First-principles data

HSE06 predicts that a Si vacancy near the interface of HfSiO4 on Si(001) (3.1 Å into the Si from interface 1, the upper (001) face of Si against HfSiO4) (remark: one site in one model; shallow levels aren't counted; includes a wider rearrangement of the stack; the defect moves or rebonds away from this site) has a single stable charge state over the full range of E_F in the Si gap of 0.00 e. HISS gives a regular Si-Si bond with added 2 Cl near the interface of SiO2 on Si(001) (model 2) (in the silicon, 1.9 Å away from interface 1) (remark: one site in one model; shallow levels aren't counted; its depth differs with its charge) a single stable charge state over the full range of E_F in the Si gap of 0.00 e.